First-principles data

Task: estimate the DFT (LDA) result for PtPdNi₂SiGe₃ (Pm, #6).
Answer: electronic density of states near the Fermi level (within about 0.4 eV) 0.323 states/eV per atom

Task: estimate the DFT-r2SCAN result for the (010) face of Ca₃Zn₂As₄ (C2/m, #12) (8.2 Å film).
Answer: EA 3.57 eV

Task: estimate the r2SCAN+D4 result for the (100) face of CsNaTe (P4/nmm, #129) (5.2 Å film).
Answer: VBM depth below vacuum 3.06 eV

Q: What does DFT-PBEsol give for MgFe₆Ge₄ (R-3m, #166)?
A: The stiffness matrix element C13 is 78.62 GPa, the stiffness matrix element C33 is 259.3 GPa, the stiffness matrix element C44 is 41.37 GPa, the max. atomic spin moment m_s is 1.692 μ_B, the Hill-averaged Poisson ratio is 0.315 and the speed of sound (longitudinal, polycrystalline) is 5.438 km s⁻¹.

Q: What does HISS give for the (101) surface of ZrMnGe2 (P4/nmm) (10.4 Å film)?
A: The theoretical band gap E_g is 0.00 eV.

Task: estimate the HISS result for the (001) face of SrHN (Cmcm, #63) (10.8 Å film).
Answer: VBM depth below vacuum 3.59 eV

Q: What does DFT-PBEsol give for neutral antisite copper on the tin sublattice (next to 12 Cu, 1 Sc and 3 Sn) in ScCu₈Sn₃ (P3m1, #156) (36-atom cell, from the pure elements)?
A: The ΔE_f is -0.15 eV.

Q: What does DFT (LDA) give for RuCoNi (C2/m, #12) (remark: doubtful: it includes the strain energy of another functional's geometry)?
A: The ΔH_f is 0.18 eV atom⁻¹.